* NiHfW3O12 (R-3), (0001) surface, slab: large: the study of adsorption in HSE06 (starting from r2SCAN's structures) energy of adsorption of OH from the Heyd–Scuseria–Ernzerhof (HSE06) functional 1.64 eV
* Mo2Hf2SiO12(100) slab (Pbcn, #60), slab: large: the study of adsorption in HSE06 (starting from r2SCAN's structures) energy of adsorption of OH from the Heyd–Scuseria–Ernzerhof (HSE06) functional 2.00 eV
* Sn2PtMg2O8(100) slab (C2/m, #12), slab: large: the study of adsorption in HSE06 (starting from r2SCAN's structures) energy of adsorption of OH from the Heyd–Scuseria–Ernzerhof (HSE06) functional 2.03 eV
* Au3LuO6(0001) slab (P-3m1, #164), slab: large: the study of adsorption in HSE06 (starting from r2SCAN's structures) energy of adsorption of OH from the Heyd–Scuseria–Ernzerhof (HSE06) functional 2.45 eV
* Tm2GeO5 (P21/c), (100) surface: the study of adsorption in HSE06 (starting from r2SCAN's structures) energy of adsorption of OH from the Heyd–Scuseria–Ernzerhof (HSE06) functional 2.25 eV
* SnTi3NiMgO10(001) slab (P-1, #2): the study of adsorption in HSE06 (starting from r2SCAN's structures) energy of adsorption of OH from the Heyd–Scuseria–Ernzerhof (HSE06) functional 0.94 eV
* ordered In0.25Ga1.75O3(110) slab (P-1, #2): the study of adsorption in HSE06 (starting from r2SCAN's structures) energy of adsorption of OH from the Heyd–Scuseria–Ernzerhof (HSE06) functional 2.45 eV
* CaNdAlO4 (Cmmm), (010) surface: the study of adsorption in HSE06 (starting from r2SCAN's structures) energy of adsorption of OH from the Heyd–Scuseria–Ernzerhof (HSE06) functional 1.53 eV
* M'-type TaTmO4(010) slab: the study of adsorption in HSE06 (starting from r2SCAN's structures) energy of adsorption of OH from the Heyd–Scuseria–Ernzerhof (HSE06) functional 2.29 eV
* orthorhombic TiLa2O5(210) slab, slab: large: the study of adsorption in HSE06 (starting from r2SCAN's structures) energy of adsorption of OH from the Heyd–Scuseria–Ernzerhof (HSE06) functional 1.81 eV